{"compound": "Fr₆Cl₅", "space_group": "C2/m, no. 12", "method": "r²SCAN+rVV10", "enthalpy of formation [eV per atom]": -2.00}
{"compound": "Ho₂S₃ (diholmium trisulfide)", "space_group": "Pnma, no. 62", "method": "r²SCAN shifted to the HSE06 gap", "remark": "4f levels left out", "calculated E_onset − E_g [eV]": 0.71, "photon energy at which the direct absorption coefficient reaches 10 μm⁻¹ [eV]": 2.84, "absorption coefficient at 589 nm from direct transitions [per μm]": 1.2, "ideal solar cell efficiency for a 0.5 μm thick absorber with direct absorption only [%]": 13.9}
{"compound": "AgPdAs2O7", "space_group": "C2", "method": "r²SCAN shifted to the HSE06 gap", "n at 589 nm along the indicatrix axis 3° from the crystallographic c axis": 2.55, "b-axis refractive index at 589 nm": 2.73, "n (λ = 589 nm, E nearly ⊥ bc)": 3.11}
{"compound": "Sr₄Bi₂O", "space_group": "I4mm, no. 107", "method": "r²SCAN with spin–orbit coupling", "spin-orbit-induced spin splitting in the valence band [meV]": 0.00, "conduction-band spin splitting [meV]": 0.00}